DFT results

rev-vdW-DF2 gives an ordered monolayer of C6H6O (R-OH → RO* + H*, R = phenyl, H* on a surface anion) on bare GaN(10-10) (4.06 molecules per nm², 2 per cell) a mean number of bonds to the surface of 1.5 per molecule, a mean bond length from the molecule's O to the surface's Ga of 1.90 Å and a bond length from the molecule's C to the surface's Ga of 2.28 Å.
rev-vdW-DF2 gives an ordered monolayer of the phosphonic acid C7H9O3P (R-PO(OH)2 → RPO3H* + H*, R = benzyl, H* on a surface anion) on clean monoclinic ZrO₂(1̄11) (4.51 molecules per nm², 2 per cell) (remark: a proton has passed between the heads, so the equation gives their average form) a mean number of bonds to the surface of 1.5 per molecule and a mean bond length from the molecule's O to the surface's Zr of 2.21 Å.
rev-vdW-DF2 predicts that an ordered monolayer of the carboxylic acid C7H6O2 (R-COOH → RCOO* + H*, R = phenyl, H* on a surface anion) on bare tetragonal SrTiO3(001), SrO-ended (4.95 molecules per nm², 3 per cell) has a mean number of bonds to the surface of 3.33 per molecule and a mean bond length from the molecule's O to the surface's Sr of 2.70 Å.
rev-vdW-DF2 predicts that an ordered monolayer of the thiol C6HF5S (R-SH → RS* + H*, R = pentafluorophenyl, H* on a surface anion) on bare rutile SnO2(110) (1.86 molecules per nm², 2 per cell) (remark: sensitive to the slab's thickness) has a mean number of bonds to the surface of 1 per molecule and a mean bond length from the molecule's S to the surface's Sn of 2.54 Å.
rev-vdW-DF2 predicts that an ordered monolayer of the sulfonic acid C6H6O3S (R-SO3H → RSO3* + ½ H2, R = phenyl) on bare (100) surface of TiN (3.2 molecules per nm², 2 per cell) has a mean number of bonds to the surface of 2 per molecule and a mean bond length from the molecule's O to the surface's Ti of 2.11 Å.
rev-vdW-DF2 predicts that an ordered monolayer of the sulfonic acid C6H6O3S (R-SO3H → RSO3* + ½ H2, R = phenyl) on clean aluminum (111) surface (4.15 molecules per nm², 2 per cell) has a mean number of bonds to the surface of 2 per molecule and a mean bond length from the molecule's O to the surface's Al of 1.97 Å.
rev-vdW-DF2 gives an ordered monolayer of the phosphonic acid C6H7O3P (R-PO(OH)2 → RPO3H* + ½ H2, R = phenyl) on bare Pd(111) (5.09 molecules per nm², 2 per cell) (remark: r2SCAN+rVV10's magnetism here may be an artefact; without spin, though the layer may be magnetic) a mean number of bonds to the surface of 2.5 per molecule and a mean bond length from the molecule's O to the surface's Pd of 2.21 Å.
rev-vdW-DF2 gives an ordered monolayer of the phosphonic acid C6H7O3P (R-PO(OH)2 → RPO3H* + H*, R = phenyl, H* on a surface anion) on clean hexagonal La₂O₃(0001) (4.99 molecules per nm², 2 per cell) (remark: protons moved, so the layer isn't quite the equation's product; includes a rearrangement of the surface) a mean number of bonds to the surface of 4.5 per molecule and a mean bond length from the molecule's O to the surface's La of 2.60 Å.
rev-vdW-DF2 gives an ordered monolayer of the carboxylic acid C9H18O2 (R-COOH → RCOO* + ½ H2, R = octyl) on clean tungsten (110) surface (4.72 molecules per nm², 1 per cell) (remark: a carboxylate has bent over, and binds through its carbon too) a mean number of bonds to the surface of 6 per molecule and a mean bond length from the molecule's C to the surface's W of 2.46 Å.
rev-vdW-DF2 predicts that an ordered monolayer of the thiol C7H8S (R-SH → RS* + H*, R = benzyl, H* on a surface anion) on bare (101̄0) surface of AlN (2.59 molecules per nm², 2 per cell) has a mean number of bonds to the surface of 1.5 per molecule and a mean bond length from the molecule's S to the surface's Al of 2.42 Å.
rev-vdW-DF2 gives an ordered monolayer of the phosphonic acid C6H7O3P (R-PO(OH)2 → RPO3H* + H*, R = phenyl, H* on a surface anion) on bare (100) surface of MgO (4.55 molecules per nm², 2 per cell) (remark: protons moved, so the layer isn't quite the equation's product; the molecules pull a cation off the surface, and may etch it) a mean number of bonds to the surface of 4 per molecule and a mean bond length from the molecule's O to the surface's Mg of 2.14 Å.